Calculated properties

α-alumina, (H<sub>i</sub> + V<sub>Al</sub>) complex, charge 0, spin 1, about C1 symmetry, nucleus: Al with 6 O at 1.83 to 1.96 Å, 1.87 Å from the atom with the most spin by DD-PBE0 on HSE06 geometries (remark: the ground state is unsure; the isotropic part lacks core polarization) -> ²⁷Al isotropic hyperfine coupling constant -12.7 MHz, b(²⁷Al) = (A<sub>∥</sub> − A<sub>iso</sub>)/2 0.68 MHz
wurtzite AlN (space group P63mc), Al on N's site, charge -1, spin 1/2, about Cs symmetry, nucleus: Al with 3 N at 1.89 to 1.90 Å and 1 Al at 2.25 Å, 2.25 Å from the atom with the most spin by DD-PBE0 on HSE06 geometries (remark: the isotropic part lacks core polarization) -> ²⁷Al isotropic hyperfine coupling constant -25.7 MHz, b(²⁷Al) = (A<sub>∥</sub> − A<sub>iso</sub>)/2 -1.04 MHz